We ran DFT-r2SCAN on the complex formed by a germanium dopant on an yttrium site and interstitial oxygen in C-type yttrium sesquioxide (defect charge +1, Y site with CN = 6, host d(Y–O) = 2.25–2.33 Å) and found that its atoms-in-molecules (AIM) charge of one yttrium atom 3.2 Å from the defect's center is 2.22 e, its atoms-in-molecules (AIM) charge of one yttrium atom 3.4 Å from the defect's center is 2.21 e, its atoms-in-molecules (AIM) charge of one yttrium atom 3.5 Å from the defect's center is 2.22 e, its average net Bader charge of 2 yttrium atoms at a distance of 3.6 Å from the defect centre is 2.21 e, its atoms-in-molecules (AIM) charge of one oxygen atom 3.6 Å from the defect's center is -1.46 e and its average net Bader charge of 2 oxygen atoms at a distance of 3.9 Å from the defect centre is -1.46 e.